| Formula | Symmetry | Case | Theory | Remark | Si-29 contact hyperfine constant [MHz] | b(²⁹Si) (A∥ = a + 2b) [MHz] |
|---|---|---|---|---|---|---|
| diamond cubic silicon | Fd3̄m, cubic | N interstitial, charge 0, spin 1/2, about Cs symmetry, nucleus: Si with 1 N at 1.78 Å and 4 Si at 2.33 to 2.65 Å, 2.65 Å from the atom with the most spin | HSE | rough, as it's sensitive to the k-mesh; the isotropic part lacks core polarization | -15.2 | -1.76 |